compound	space group	theory	result
H$_{16}$N$_{4}$O$_{7}$P$_{2}$	C2/c	r²SCAN+rVV10	NN N–H separation 1.03 angstrom; NN P–O separation 1.52 angstrom
GaGeRh$_{2}$Sr	P4/nmm	r2SCAN	NN Rh–Ge separation 2.48 angstrom; NN Rh–Ga separation 2.52 angstrom; NN Sr–Rh separation 3.25 angstrom
Cu$_{8}$Sb	I4/mmm	r2SCAN	NN Cu–Cu separation 2.47 angstrom; NN Cu–Sb separation 2.67 angstrom
Pt$_{6}$WZn	P4/mmm	r2SCAN	NN Pt–Pt separation 2.74 angstrom; NN W–Pt separation 2.74 angstrom; NN Pt–Zn separation 2.78 angstrom
Ca4P6O19	P-1	r2SCAN	NN P–O separation 1.47 angstrom; NN Ca–O separation 2.21 angstrom
Ba$_{3}$O$_{9}$Pt$_{2}$Zr	P6$_{3}$/mmc	r2SCAN	NN Pt–O separation 2.01 angstrom; NN Zr–O separation 2.07 angstrom; NN Ba–O separation 2.91 angstrom
AlLa$_{4}$Pd$_{3}$	Pmm2	r2SCAN	NN Pd–Al separation 2.79 angstrom; NN Pd–Pd separation 2.99 angstrom; NN La–Pd separation 3.08 angstrom
HfZrZn	Fmmm	r2SCAN	NN Zn–Zn separation 2.43 angstrom; NN Hf–Zn separation 2.90 angstrom; NN Zr–Zn separation 2.92 angstrom